Relaxed structures from a DFT study of these cases:
- an As dangling bond (backed by two Ga and one In) with added Cl near the interface of Al2O3 on In0.5Ga0.5As(110)
- an As dangling bond (backed by two Ga and one In) near the interface of Al2O3 on In0.5Ga0.5As(110)

They can include metastable forms and reference structures, such as a clean host or a free molecule. Learned potentials proposed many of the starting structures, and made any amorphous part.

A periodic cell (Al60As54ClGa30H3In24O90), relaxed in r2SCAN:
262
Lattice="11.849 0 0 0 12.4576 0 0.4713 -0.3127 30.4117" pbc="T T T"
As 1.646 4.239 0.172
As 1.666 8.344 0.181
As 7.399 8.463 0.203
As 1.656 0.1 0.29
As 7.519 4.552 0.411
As 7.11 0.773 0.453
Ga 3.105 6.294 0.506
Ga 8.865 6.6 0.635
Ga 2.764 10.422 0.834
Ga 2.752 2.221 0.907
Ga 9.298 9.736 0.852
Ga 8.582 2.546 1.147
Cl 8.763 11.938 1.266
In 0.141 0.015 2.438
In 0.214 4.236 2.381
As 10.41 6.296 2.541
In 0.435 8.168 2.479
In 6.082 8.393 2.494
In 5.966 4.386 2.6
As 4.372 6.406 2.646
As 4.46 10.468 2.606
In 5.844 0.22 2.71
As 10.425 2.172 2.67
As 4.35 2.316 2.741
As 10.668 10.203 2.812
As 7.659 0.031 4.62
As 1.687 0.084 4.61
As 7.647 4.205 4.626
As 1.651 4.276 4.629
Ga 9.035 6.278 4.643
As 7.642 8.337 4.611
Ga 9.014 2.126 4.721
Ga 3.125 6.281 4.748
As 1.784 8.34 4.698
Ga 9.033 10.379 4.691
Ga 3.081 10.465 4.673
Ga 2.987 2.206 4.78
In 0.122 0.045 6.707
In 6.067 0.045 6.727
In 6.072 4.178 6.745
In 11.941 4.215 6.724
As 10.35 6.28 6.738
In 6.049 8.341 6.708
In 11.952 8.35 6.708
As 4.46 10.431 6.715
As 4.444 2.119 6.777
As 10.37 2.118 6.774
As 4.481 6.246 6.783
As 10.366 10.432 6.756
As 1.713 0.028 8.79
As 7.635 0.037 8.828
Ga 3.075 2.108 8.848
Ga 9.013 2.1 8.847
As 1.7 4.177 8.801
As 7.654 4.171 8.833
Ga 3.067 6.251 8.806
Ga 9.001 6.261 8.825
As 1.707 8.332 8.78
As 7.646 8.337 8.792
Ga 3.077 10.409 8.768
Ga 8.999 10.421 8.81
As 4.452 6.226 10.839
As 4.472 10.386 10.794
In 6.03 0.028 10.911
In 11.972 0.013 10.879
As 4.431 2.089 10.925
As 10.364 2.086 10.918
In 6.046 4.153 10.913
In 11.974 4.151 10.906
As 10.376 6.233 10.897
In 6.043 8.297 10.866
In 11.97 8.322 10.876
As 10.357 10.397 10.859
As 1.755 -0.041 12.935
Ga 3.102 6.216 12.887
As 1.753 8.304 12.921
Ga 3.152 10.368 12.861
Ga 8.908 10.399 12.862
As 7.582 0.032 13.015
Ga 3.107 2.05 13.032
Ga 8.974 2.075 12.985
As 1.758 4.135 12.966
As 7.605 4.157 13.026
Ga 8.997 6.218 12.969
As 7.613 8.274 12.959
In 11.844 -0.086 14.869
As 10.256 10.32 14.868
As 4.576 10.422 14.864
As 10.445 2.073 14.983
As 4.373 6.192 14.989
As 10.437 6.204 15.003
In 5.995 8.242 15.041
In 11.946 8.364 14.961
In 5.997 4.117 15.138
In 12.033 4.124 15.05
As 4.448 2.027 15.164
In 6.228 0.023 15.311
Ga 2.606 6.47 16.695
Ga 3.039 10.348 16.737
As 1.602 -0.076 16.917
Ga 8.905 10.278 16.93
Ga 2.793 2.04 17.023
As 7.917 3.851 16.986
Ga 9.018 6.037 17.006
As 7.565 8.072 17.161
As 1.402 8.519 17.16
Ga 9.585 1.78 17.304
As 1.495 4.27 17.325
As 7.8 -0.001 17.445
H 4.019 10.495 17.971
H 7.161 4.014 18.29
O 3.582 6.619 18.33
O 10.32 9.972 18.277
O 10.814 2.8 18.449
O 3.396 1.428 18.89
O 9.976 5.528 18.853
O 10.457 0.463 19.034
O 4.976 4.036 19.129
Al 11.34 4.418 19.09
Al 10.973 11.322 19.202
Al 2.096 0.119 19.282
Al 3.784 5.254 19.396
Al 3.856 7.817 19.586
Al 7.029 8.419 19.606
O 5.149 9.002 19.571
Al 9.733 9.074 19.711
O 8.042 9.846 19.673
O 0.783 11.156 19.718
O 8.751 7.633 19.865
Al 11.161 1.797 19.961
Al 4.02 2.652 19.99
O 6.261 11.532 20.06
O 2.772 4.051 20.23
Al 8.995 6.001 20.248
O 3.186 11.253 20.246
O 1.1 1.337 20.265
Al 4.844 10.589 20.324
O 5.932 2.263 20.398
Al 6.242 3.98 20.382
O 0.704 5.668 20.41
O 2.289 8.334 20.352
O 7.343 5.356 20.53
O 4.515 6.465 20.523
Al 1.871 10.079 20.527
O 10.936 3.577 20.734
O 11.276 8.506 20.652
Al 6.312 0.642 20.752
O 10.063 10.713 20.757
Al 8.093 11.166 20.76
Al 0.778 7.362 20.893
O 8.042 0.491 21.103
O 6.685 7.915 21.377
Al 1.655 4.575 21.493
Al 5.936 6.283 21.598
O 10.661 1.16 21.689
O 3.542 2.103 21.67
Al 1.85 1.745 21.797
O 5.443 4.458 21.907
O 9.817 5.898 21.869
Al 11.163 9.912 21.97
O 5.248 0.378 22.078
O 1.17 9.926 22.142
O 4.97 10.158 22.098
Al 9.002 1.371 22.233
Al 10.2 4.163 22.238
O 7.755 10.442 22.386
O 1.132 3.163 22.523
Al 6.442 9.222 22.533
O 8.731 3.108 22.594
O 2.625 5.401 22.71
O 0.563 7.043 22.706
O 1.394 0.457 22.951
Al 4.815 1.928 22.997
Al 10.621 7.11 23.003
Al 11.447 0.38 23.064
O 5.199 6.552 23.167
O 10.402 8.835 23.17
Al 4.755 11.575 23.246
Al 4.326 4.983 23.334
O 11.019 11.196 23.298
O 8.929 0.399 23.711
O 11.121 4.345 23.717
Al 1.955 9.616 23.699
O 2.889 8.135 23.819
O 6.45 1.928 23.896
Al 1.96 6.574 23.905
Al 7.961 11.339 23.938
O 4.265 3.371 24.04
O 4.067 0.697 24.147
Al 7.592 3.268 24.101
O 3.186 10.856 24.11
O 6.119 8.709 24.167
O 6.268 11.664 24.187
Al 0.45 2.943 24.301
O 11.163 1.511 24.379
Al 4.524 7.604 24.395
Al 2.327 0.512 24.476
O 6.905 4.725 24.621
O 10.124 6.668 24.627
Al 10.706 9.988 24.598
O 3.604 5.975 24.908
O 0.68 9.614 24.89
O 2.045 2.188 24.955
O 8.86 10.226 24.954
Al 6.049 0.636 25.286
Al 9.473 1.235 25.254
O 8.815 2.896 25.339
Al 11.228 5.287 25.262
O 0.912 6.335 25.377
Al 3.681 2.73 25.567
O 12.068 3.789 25.857
Al 6.556 8.475 25.875
O 2.029 -0.256 26.023
O 7.758 0.432 25.986
O 7.521 6.977 26.047
Al 3.304 10.978 25.953
O 4.841 8.086 26.122
Al 9.272 6.982 26.159
O 5.024 1.767 26.326
Al 6.846 5.285 26.251
O 4.918 11.385 26.261
O 10.774 10.262 26.378
Al 3.789 5.544 26.637
O 2.981 3.93 26.731
Al 0.672 9.869 26.745
O 10.207 5.605 26.771
O 2.536 9.618 26.764
Al 8.972 10.061 26.786
O 10.066 1.419 26.901
O 7.131 9.774 26.907
O 5.378 5.319 27.085
Al 1.199 6.744 27.121
Al 9.004 3.037 27.152
Al 1.307 3.601 27.241
O 9.444 8.323 27.282
O 2.914 6.895 27.439
O 7.767 4.335 27.451
O 12.162 8.196 27.549
Al 3.75 8.507 27.496
Al 5.747 10.694 27.656
Al 1.738 0.258 27.821
Al 7.949 0.322 27.791
O 0.934 1.928 27.82
O 0.745 5.214 27.944
O 0.58 11.304 27.948
O 9.077 11.395 28
Al 4.949 1.176 28.066
O 6.254 -0.146 28.21
O 3.389 0.495 28.196
O 7.98 2.028 28.227
Al 11.07 1.781 28.303
O 10.395 3.461 28.373
Al 10.863 5.154 28.364
O 4.738 9.537 28.461
Al 10.686 8.194 28.579
Al 6.889 3.363 28.765
Al 10.781 11.383 28.752
O 5.413 2.533 29.035
O 10.83 0.527 29.424
O 10.506 6.568 29.352
O 10.665 9.709 29.507
H 4.696 5.949 29.817

A periodic cell (Al60As54ClGa30H3In24O90), relaxed in HSE06:
262
Lattice="11.849 0 0 0 12.4576 0 0.4713 -0.3127 30.4117" pbc="T T T"
As 1.637 4.241 0.198
As 1.662 8.338 0.203
As 7.403 8.454 0.209
As 1.651 0.097 0.304
As 7.513 4.54 0.415
As 7.11 0.757 0.462
Ga 3.104 6.29 0.524
Ga 8.873 6.589 0.63
Ga 9.307 9.738 0.838
Ga 2.74 2.218 0.933
Ga 2.756 10.418 0.865
Ga 8.576 2.54 1.17
Cl 8.771 11.945 1.262
In 0.14 0.011 2.447
In 0.21 4.235 2.4
As 10.412 6.294 2.547
In 0.43 8.168 2.495
In 6.091 8.387 2.499
In 5.964 4.383 2.603
As 4.47 10.461 2.621
In 5.846 0.213 2.716
As 10.43 2.166 2.683
As 4.381 6.406 2.657
As 4.36 2.31 2.75
As 10.668 10.203 2.806
As 7.656 0.029 4.624
As 1.685 0.079 4.616
As 7.644 4.202 4.626
As 1.651 4.271 4.639
Ga 9.033 6.277 4.645
As 7.639 8.336 4.619
Ga 9.014 2.123 4.727
As 1.78 8.336 4.708
Ga 9.034 10.378 4.689
Ga 3.082 10.459 4.684
Ga 2.99 2.2 4.788
Ga 3.126 6.278 4.757
In 0.123 0.042 6.712
In 6.068 0.042 6.73
In 6.072 4.175 6.742
In 11.943 4.213 6.73
As 10.355 6.278 6.739
In 6.05 8.339 6.713
In 11.951 8.35 6.713
As 4.466 10.428 6.724
As 4.451 2.115 6.783
As 10.377 2.116 6.777
As 4.488 6.245 6.789
As 10.37 10.431 6.756
As 1.709 0.027 8.795
As 7.632 0.036 8.83
Ga 9.014 2.098 8.845
As 1.698 4.176 8.805
As 7.651 4.17 8.827
Ga 3.066 6.251 8.809
Ga 9.001 6.26 8.825
As 1.703 8.332 8.783
As 7.643 8.336 8.796
Ga 3.077 10.408 8.775
Ga 8.999 10.42 8.811
Ga 3.075 2.106 8.852
As 4.457 6.229 10.84
As 4.476 10.388 10.801
In 6.03 0.028 10.911
In 11.974 0.011 10.883
As 4.435 2.089 10.927
As 10.372 2.085 10.911
In 6.043 4.154 10.9
In 11.975 4.152 10.907
As 10.382 6.234 10.895
In 6.044 8.3 10.868
In 11.969 8.324 10.875
As 10.361 10.397 10.861
As 1.746 -0.039 12.943
Ga 3.101 6.222 12.887
As 1.749 8.309 12.918
Ga 3.153 10.373 12.869
Ga 8.908 10.401 12.866
As 7.578 0.033 13.015
Ga 3.106 2.048 13.033
Ga 8.972 2.075 12.968
As 1.757 4.138 12.963
As 7.602 4.158 13.005
Ga 8.996 6.22 12.963
As 7.609 8.275 12.961
In 11.841 -0.084 14.883
As 10.262 10.321 14.873
As 4.588 10.423 14.87
As 10.451 2.081 14.957
In 12.032 4.132 15.04
As 4.373 6.193 14.99
As 10.438 6.209 14.996
In 5.997 8.242 15.044
In 11.946 8.363 14.954
In 5.988 4.116 15.101
As 4.451 2.026 15.162
In 6.233 0.026 15.314
Ga 2.601 6.459 16.702
Ga 3.04 10.326 16.735
As 1.617 -0.087 16.911
Ga 8.918 10.285 16.942
Ga 2.796 2.034 17.027
As 7.891 3.88 16.952
Ga 9.013 6.055 17
Ga 9.534 1.832 17.246
As 7.566 8.09 17.165
As 1.393 8.507 17.152
As 1.477 4.255 17.324
As 7.809 0.013 17.446
H 4.006 10.456 17.988
H 7.119 4.016 18.245
O 3.577 6.61 18.335
O 10.32 9.959 18.293
O 10.768 2.773 18.436
O 9.958 5.515 18.844
O 3.389 1.428 18.889
O 10.455 0.431 19.064
O 4.976 4.03 19.133
Al 11.305 4.385 19.064
Al 10.977 11.303 19.221
Al 2.092 0.111 19.28
Al 3.79 5.251 19.403
Al 3.856 7.815 19.582
Al 7.029 8.417 19.613
O 5.15 8.999 19.579
Al 9.73 9.067 19.726
O 8.043 9.841 19.688
O 0.792 11.142 19.718
Al 11.15 1.775 19.948
O 8.749 7.626 19.863
Al 4.016 2.648 19.99
O 6.263 11.53 20.064
O 2.775 4.049 20.226
Al 8.992 5.995 20.247
O 3.19 11.246 20.247
O 1.095 1.329 20.258
O 2.292 8.331 20.348
Al 4.847 10.587 20.332
O 5.931 2.261 20.404
Al 6.234 3.978 20.391
O 0.717 5.674 20.419
O 7.341 5.347 20.53
O 4.521 6.466 20.517
Al 1.879 10.072 20.528
O 10.931 3.567 20.712
O 11.273 8.492 20.667
Al 6.314 0.639 20.754
O 10.065 10.689 20.772
Al 8.092 11.161 20.77
Al 0.785 7.36 20.901
O 8.04 0.484 21.112
O 6.686 7.912 21.382
Al 1.656 4.577 21.485
Al 5.935 6.281 21.596
O 10.662 1.166 21.692
O 3.537 2.096 21.664
Al 1.843 1.745 21.787
O 5.438 4.461 21.906
O 9.823 5.89 21.862
Al 11.171 9.896 21.98
O 5.246 0.376 22.076
O 1.177 9.913 22.142
O 4.975 10.16 22.105
Al 9.006 1.37 22.232
Al 10.21 4.154 22.224
O 7.753 10.439 22.395
O 1.131 3.163 22.509
Al 6.444 9.219 22.538
O 8.737 3.105 22.591
O 2.624 5.395 22.709
O 0.569 7.041 22.71
O 1.391 0.461 22.946
Al 4.812 1.924 22.988
Al 10.63 7.101 22.999
Al 11.446 0.376 23.059
O 5.195 6.546 23.162
O 10.415 8.827 23.186
Al 4.759 11.577 23.248
Al 4.321 4.98 23.327
O 11.031 11.191 23.297
O 8.937 0.397 23.708
O 11.127 4.337 23.703
Al 1.958 9.612 23.701
O 2.89 8.131 23.823
O 6.451 1.93 23.886
Al 1.964 6.569 23.902
Al 7.965 11.342 23.944
O 4.268 3.367 24.029
O 4.068 0.696 24.14
Al 7.598 3.265 24.096
O 3.182 10.861 24.104
O 6.122 8.694 24.166
O 6.272 11.67 24.186
Al 0.453 2.936 24.283
O 11.165 1.508 24.37
Al 4.524 7.594 24.39
Al 2.33 0.506 24.465
O 6.912 4.714 24.624
O 10.125 6.648 24.616
Al 10.717 9.99 24.602
O 2.047 2.183 24.942
O 3.603 5.968 24.899
O 0.687 9.621 24.892
O 8.876 10.239 24.954
Al 9.478 1.239 25.242
Al 11.234 5.277 25.248
Al 6.059 0.65 25.269
O 8.816 2.892 25.336
O 0.914 6.325 25.37
Al 3.683 2.719 25.551
O 12.075 3.782 25.838
Al 6.558 8.449 25.872
Al 3.302 10.974 25.948
O 2.037 -0.254 26.016
O 7.759 0.436 25.971
O 7.526 6.955 26.045
Al 9.275 6.961 26.147
O 4.845 8.062 26.113
O 5.019 1.752 26.314
Al 6.846 5.265 26.253
O 4.916 11.36 26.252
O 10.782 10.243 26.387
Al 3.791 5.536 26.625
O 2.985 3.92 26.715
Al 0.682 9.854 26.744
O 10.213 5.589 26.757
O 2.542 9.608 26.754
Al 8.975 10.043 26.777
O 10.071 1.414 26.884
O 7.137 9.751 26.892
Al 9.005 3.019 27.148
O 5.376 5.311 27.076
Al 1.203 6.728 27.113
Al 1.311 3.589 27.216
O 9.447 8.304 27.264
O 2.915 6.886 27.429
O 7.76 4.306 27.452
O 12.169 8.18 27.544
Al 3.756 8.495 27.479
Al 5.75 10.672 27.636
Al 1.744 0.25 27.813
Al 7.949 0.307 27.77
O 0.941 1.921 27.81
O 0.751 5.195 27.931
O 0.597 11.29 27.935
O 9.076 11.383 27.977
Al 4.951 1.15 28.051
O 6.26 -0.169 28.194
O 3.392 0.472 28.199
O 7.999 2.002 28.231
Al 11.076 1.77 28.285
Al 10.869 5.139 28.347
O 10.4 3.448 28.36
O 4.75 9.513 28.442
Al 10.687 8.178 28.563
Al 10.787 11.365 28.713
Al 6.9 3.328 28.768
O 5.427 2.499 29.019
O 10.505 6.551 29.334
O 10.84 0.504 29.388
O 10.659 9.697 29.483
H 4.696 5.942 29.829

A periodic cell (Al60As54ClGa30H3In24O90, charge -1, net moment 1 μB), relaxed in HSE06:
262
Lattice="11.849 0 0 0 12.4576 0 0.4713 -0.3127 30.4117" pbc="T T T"
As 7.362 8.435 0.19
As 1.594 4.155 0.275
As 1.595 8.318 0.264
As 1.628 0.065 0.365
As 7.628 4.56 0.421
Cl 8.357 11.99 0.478
Ga 3.011 6.243 0.574
Ga 8.882 6.635 0.625
As 6.29 1.482 0.785
Ga 9.133 9.941 0.758
Ga 2.687 10.384 0.964
Ga 2.691 2.153 1.126
Ga 8.42 2.438 1.288
In 0.099 4.187 2.43
In 11.884 -0.017 2.456
In 5.924 4.219 2.515
In 0.274 8.24 2.518
In 6.043 8.293 2.47
As 10.361 6.287 2.584
As 10.327 2.105 2.738
As 4.356 6.284 2.661
As 4.401 10.352 2.717
In 5.804 0.068 2.84
As 10.469 10.258 2.755
As 4.249 2.205 2.989
As 7.563 4.124 4.624
As 7.559 8.269 4.63
As 1.573 -0.003 4.662
As 7.601 -0.041 4.73
As 1.525 4.224 4.694
Ga 3.043 6.207 4.736
Ga 8.949 6.208 4.653
As 1.687 8.278 4.71
Ga 8.95 10.315 4.714
Ga 8.948 2.062 4.789
Ga 2.995 10.388 4.754
Ga 2.817 2.14 4.941
In 5.987 4.102 6.734
In 5.972 8.262 6.721
In 11.884 8.26 6.726
In 11.879 -0.053 6.757
In 5.978 -0.031 6.795
As 10.308 2.038 6.846
In 11.842 4.156 6.787
As 4.398 6.172 6.791
As 10.256 6.213 6.771
As 10.292 10.332 6.785
As 4.387 10.351 6.798
As 4.361 2.043 6.87
As 1.632 -0.062 8.842
As 7.572 4.083 8.839
Ga 3 6.162 8.823
Ga 8.916 6.179 8.846
As 1.636 8.241 8.803
As 7.556 8.254 8.822
Ga 3.004 10.321 8.847
Ga 8.924 10.328 8.832
As 7.562 -0.05 8.886
Ga 2.993 2.021 8.916
Ga 8.941 2.014 8.899
As 1.619 4.093 8.851
As 4.405 6.133 10.85
In 11.91 -0.087 10.93
In 5.976 4.048 10.912
In 11.9 4.06 10.947
As 10.306 6.141 10.913
In 5.978 8.213 10.9
In 11.901 8.229 10.88
As 4.404 10.293 10.892
As 10.292 10.303 10.885
In 5.962 -0.068 10.955
As 4.368 1.992 10.971
As 10.302 1.986 10.977
Ga 3.061 6.121 12.893
As 1.7 8.202 12.916
Ga 8.846 10.314 12.885
Ga 8.916 1.954 13.042
As 1.707 4.047 12.991
As 7.526 4.029 13.027
Ga 8.897 6.09 12.953
As 7.553 8.179 12.987
Ga 3.104 10.268 12.979
As 1.712 12.323 12.984
As 7.491 -0.08 13.073
Ga 3.058 1.961 13.066
In 11.791 8.184 14.839
As 10.237 10.241 14.861
In 11.851 12.268 14.943
As 10.44 1.963 15.019
As 10.323 6.045 14.966
As 4.341 6.104 14.993
In 11.994 4.034 15.071
In 5.985 8.139 15.095
As 4.487 10.271 15.06
As 4.432 1.946 15.176
In 5.971 4.039 15.16
In 6.163 -0.082 15.384
Ga 2.545 6.34 16.674
Ga 2.76 9.944 16.777
Ga 8.939 10.248 16.945
Ga 2.813 1.96 17.035
As 7.901 3.798 16.992
Ga 8.993 5.993 17.037
As 1.675 12.226 16.97
As 1.071 8.204 17.1
As 7.589 8.049 17.193
Ga 9.59 1.733 17.334
As 1.472 4.156 17.332
As 7.81 -0.05 17.455
H 3.508 9.502 18.21
H 7.137 3.898 18.295
O 3.565 6.661 18.252
O 10.385 10.005 18.276
O 10.764 2.821 18.468
O 9.976 5.542 18.841
O 3.429 1.474 18.894
O 10.525 0.486 18.999
O 5.002 4.117 19.096
Al 11.334 4.429 19.084
Al 11.052 11.352 19.192
Al 2.147 0.149 19.311
Al 3.847 5.374 19.392
Al 3.897 8.001 19.37
Al 7.099 8.486 19.625
O 5.29 9.107 19.575
Al 9.802 9.134 19.726
O 8.119 9.908 19.675
O 0.848 11.195 19.765
O 8.827 7.695 19.861
Al 11.195 1.828 19.954
Al 4.048 2.742 19.964
O 6.336 11.608 20.071
O 2.826 4.153 20.203
Al 9.033 6.062 20.248
O 3.282 11.278 20.198
O 1.141 1.385 20.256
Al 6.271 4.067 20.344
O 2.331 8.378 20.292
O 5.971 2.346 20.382
O 0.735 5.726 20.392
O 4.597 6.644 20.395
Al 4.945 10.646 20.379
O 7.381 5.427 20.498
Al 1.963 10.108 20.52
Al 6.37 0.726 20.744
O 10.981 3.621 20.73
O 11.344 8.569 20.65
O 10.137 10.768 20.749
Al 8.152 11.239 20.749
Al 0.844 7.419 20.864
O 8.1 0.571 21.093
O 6.777 7.984 21.387
Al 1.699 4.655 21.467
Al 5.946 6.391 21.535
O 3.585 2.174 21.636
O 10.705 1.209 21.666
Al 1.895 1.819 21.782
O 5.439 4.577 21.831
O 9.871 5.957 21.857
O 5.29 0.439 22.049
Al 11.257 9.97 21.955
O 1.269 9.972 22.136
O 5.047 10.217 22.126
Al 9.057 1.445 22.229
Al 10.257 4.228 22.23
O 7.823 10.519 22.377
O 1.183 3.239 22.492
Al 6.531 9.283 22.545
O 8.791 3.175 22.594
O 2.674 5.471 22.684
O 0.629 7.098 22.681
O 1.447 0.53 22.933
Al 11.5 0.444 23.045
Al 4.859 1.988 22.966
Al 10.695 7.17 22.987
O 5.229 6.635 23.113
O 10.486 8.897 23.154
Al 4.814 11.647 23.246
Al 4.374 5.062 23.297
O 11.105 11.256 23.275
O 9.006 0.465 23.698
O 11.186 4.416 23.698
Al 2.039 9.682 23.702
O 2.958 8.198 23.807
O 6.502 1.993 23.857
Al 2.027 6.645 23.886
Al 8.031 11.413 23.932
O 4.327 3.441 23.991
O 4.11 0.756 24.096
Al 7.643 3.329 24.102
O 3.262 10.922 24.113
O 6.214 8.746 24.163
O 6.335 11.739 24.164
O 11.222 1.591 24.342
Al 0.513 3.017 24.271
Al 4.594 7.667 24.373
Al 2.382 0.583 24.458
O 6.945 4.774 24.624
O 10.195 6.731 24.609
Al 10.788 10.046 24.574
O 2.109 2.265 24.912
O 3.671 6.038 24.875
O 0.761 9.684 24.874
O 8.94 10.303 24.927
Al 9.543 1.32 25.231
Al 11.302 5.359 25.244
Al 6.103 0.701 25.262
O 8.869 2.964 25.331
O 0.983 6.403 25.358
Al 3.742 2.807 25.525
O 12.147 3.863 25.823
O 7.809 0.524 25.949
Al 6.629 8.512 25.878
O 2.104 -0.172 26.009
O 7.605 7.02 26.038
Al 3.38 11.066 25.961
Al 9.35 7.041 26.149
O 4.904 8.156 26.087
O 5.003 11.463 26.249
O 5.036 1.79 26.264
Al 6.916 5.33 26.26
O 10.851 10.283 26.34
Al 3.859 5.624 26.611
O 3.053 4.008 26.687
O 2.608 9.697 26.748
Al 0.739 9.926 26.734
O 10.294 5.673 26.753
Al 9.061 10.111 26.756
O 10.147 1.5 26.863
O 7.212 9.829 26.882
O 5.447 5.473 27.06
Al 1.266 6.804 27.107
Al 9.069 3.077 27.157
Al 1.382 3.669 27.203
O 9.515 8.377 27.269
O 7.818 4.348 27.447
O 2.977 6.973 27.409
O 12.236 8.253 27.538
Al 3.823 8.577 27.456
Al 5.832 10.757 27.642
Al 8.02 0.375 27.737
Al 1.797 0.311 27.817
O 1.026 1.999 27.776
O 0.826 5.267 27.93
O 0.639 11.356 27.922
O 9.177 11.484 27.899
Al 4.992 1.231 28.031
O 6.346 -0.084 28.214
O 3.452 0.498 28.215
Al 11.16 1.858 28.266
O 8.103 2.04 28.275
O 10.476 3.528 28.335
Al 10.938 5.217 28.352
O 4.821 9.588 28.414
Al 10.76 8.247 28.575
O 5.423 2.704 28.794
Al 6.983 3.367 28.798
Al 10.832 11.449 28.763
O 10.57 6.624 29.336
O 10.981 0.602 29.374
O 10.7 9.76 29.473
H 4.556 5.909 29.835
